With MACE-MPA-0 (machine-learned potential), we obtain for a neutral O vacancy (next to 1 Si) in Zn4GeSiO8 (space group I-4) (28-atom cell, from the pure elements) a defect formation energy of 5.5 eV. Calculations on a neutral Mg vacancy in SrMg2N2 (space group P-3m1) (30-atom cell, from the pure elements) with PBE yield a defect formation energy of 3.8 eV. With MS2, we obtain for a neutral Ti-on-Zr antisite in TiZrN2 (space group R-3m) (28-atom cell, from the pure elements) (remark: doubtful: it includes the strain energy of another functional's geometry) a defect formation energy of 0.2 eV. Calculations on a neutral Ca_Sr center (site 2 of 2) in ordered Sr0.8Ca0.2Cl2 (space group Immm, no. 71) (relative to the pure elements, supercell of 30 atoms) with vdW-DF-cx (remark: doubtful: it includes the strain energy of another functional's geometry) yield a defect formation energy of 0.5 eV. With PBEsol, we obtain for a neutral Te vacancy in LaTeCl (space group Pnma) (24-atom cell, from the pure elements) a defect formation energy of 3.3 eV. With PET-OMat-S (machine-learned potential), we obtain for a neutral S-on-Se antisite (site 3 of 3) in Hf2SSe3 (space group P3m1) (24-atom cell, from the pure elements) (remark: doubtful: it includes the strain energy of another functional's geometry) a defect formation energy of -0.4 eV. Calculations on a neutral N_i center in Cu (space group Fm-3m, no. 225) (relative to the pure elements, supercell of 27 atoms) with SevenNet-0 (machine-learned potential) yield a defect formation energy of 2.3 eV. Calculations on a neutral Mo_i center in Mo2Se8TaW (space group Pmm2, no. 25) (relative to the pure elements, supercell of 24 atoms) with MACE-MPA-0 (machine-learned potential) (remark: doubtful: it includes the strain energy of another functional's geometry) yield a defect formation energy of 3.1 eV. Calculations on a neutral B vacancy (site 1 of 2) in ReRuB4 (space group P-6m2) (24-atom cell, from the pure elements) with PBEsol yield a defect formation energy of 2.4 eV. Calculations on a neutral In_Sb center (next to 4 In) in GaIn2Sb3 (space group P3m1, no. 156) (relative to the pure elements, supercell of 24 atoms) with PBE (remark: doubtful: it includes the strain energy of another functional's geometry) yield a defect formation energy of 1.2 eV. Calculations on a neutral V_S center in a sheet of S2Ta (36-atom supercell, Ta-rich conditions) with SevenNet-l3i5 (machine-learned potential) yield a defect formation energy of 0.8 eV. With MACE-MPA-0+D3(BJ) (machine-learned potential), we obtain for a neutral V_Y center (site 2 of 2) in AlN5Sc2Y2 (space group R3m, no. 160) (relative to the pure elements, supercell of 30 atoms) a defect formation energy of 7.0 eV. With PET-MAD-S 1.6 (machine-learned potential), we obtain for a neutral Pd vacancy in Pt3PdSi4 (space group Pm) (32-atom cell, from the pure elements) a defect formation energy of 1.8 eV. With PBE+D3(BJ), we obtain for a neutral V_B center (site 1 of 3) in AlB3N2P2 (space group Cm, no. 8) (relative to the pure elements, supercell of 32 atoms) a defect formation energy of 2.7 eV. With SevenNet-l3i5 (machine-learned potential), we obtain for a neutral V_Si center in Mn5Si3-type Si3Ti5 (32-atom supercell, Si-rich conditions) a defect formation energy of 3.6 eV. With PET-MAD-S 1.6+D3(BJ) (machine-learned potential), we obtain for a neutral Li interstitial in WSTe (space group P-3m1) (under -2.25% of biaxial strain in the (0001) plane (on the ordered crystal's own axes), 24-atom cell, from the pure elements) a defect formation energy of -1.5 eV. With PBE, we obtain for a neutral O_i center in ordered Sc0.6In0.4N (space group C2/m, no. 12) (relative to the pure elements, supercell of 30 atoms) a defect formation energy of 0.8 eV. Calculations on a neutral Al vacancy in BaCdAlSi2 (space group P3m1) (30-atom cell, from the pure elements) with SevenNet-l3i5 (machine-learned potential) yield a defect formation energy of 0.4 eV. Calculations on a neutral V_W center in C3TaTiW (space group Imm2, no. 44) (relative to the pure elements, supercell of 30 atoms) with PBE (remark: doubtful: it includes the strain energy of another functional's geometry) yield a defect formation energy of 2.9 eV. Calculations on a neutral V_As center (next to 2 Ga and 2 In) in ordered In0.25Ga0.75As (space group Amm2, no. 38) (relative to the pure elements, supercell of 32 atoms) with r2SCAN+D3(BJ) (remark: doubtful: it includes the strain energy of another functional's geometry) yield a defect formation energy of 2.6 eV. With PBEsol, we obtain for a neutral Si_i center in CrB-type SiZr (24-atom supercell, Si-rich conditions) a defect formation energy of 4.1 eV. With MACE-MPA-0 (machine-learned potential), we obtain for a neutral V_Fe center in BCoFe (space group Ima2, no. 46) (+1.5% biaxial strain in the (001) plane ({100} in the parent tetragonal cell), 24-atom supercell, referenced to the pure elements) a defect formation energy of 2.0 eV. With PBEsol, we obtain for a neutral W-on-Mo antisite in WMo (space group Cmme) (36-atom cell, Mo-rich) a defect formation energy of 0.0 eV. Calculations on a neutral Ti_Sn center in S3SeSnTi (space group P3m1, no. 156) (+1.6% biaxial (0001) strain, 24-atom supercell, elemental reference states) with PET-OMat-S+D3(BJ) (machine-learned potential) yield a defect formation energy of -2.1 eV. Calculations on a neutral Sn_Si center (next to 1 Ge and 3 Sn) in ordered Sn0.25Ge0.375Si0.375 (space group Pm, no. 6) (relative to the pure elements, supercell of 32 atoms) with r²SCAN yield a defect formation energy of 0.4 eV. Calculations on a neutral Al vacancy (site 1 of 3) in GaAlP2 (space group P3m1) (36-atom cell, from the pure elements) with PET-OMat-S (machine-learned potential) yield a defect formation energy of 4.8 eV. Calculations on a neutral V_Te center in 1T-PtTe2 (27-atom supercell, Pt-rich conditions) with MACE-MPA-0 (machine-learned potential) yield a defect formation energy of 1.0 eV. Calculations on a neutral Ta_Nb center (site 2 of 2) in ordered Ta0.5Nb0.5N (space group Cm, no. 8) (relative to the pure elements, supercell of 24 atoms) with PET-OMAD-S (machine-learned potential) yield a defect formation energy of 0.0 eV. Calculations on a neutral V_C center (next to 4 Mo and 2 Nb) in C2MoNb (space group Pmm2, no. 25) (relative to the pure elements, supercell of 32 atoms) with r²SCAN yield a defect formation energy of 1.1 eV. Calculations on a neutral V_C center in CGeSi2 (space group P-4m2, no. 115) (relative to the pure elements, supercell of 32 atoms) with PBEsol (remark: doubtful) yield a defect formation energy of 0.3 eV. Calculations on a neutral Zn_Cd center (site 2 of 2) in ordered Mg0.25Cd0.5Zn0.25O (space group Pm, no. 6) (relative to the pure elements, supercell of 32 atoms) with PET-OMAD-S (machine-learned potential) yield a defect formation energy of -0.8 eV. With PBE+D3(BJ), we obtain for a neutral V_Ti center in HfPtSe6Ti (space group P3m1, no. 156) (relative to the pure elements, supercell of 36 atoms) a defect formation energy of 5.2 eV.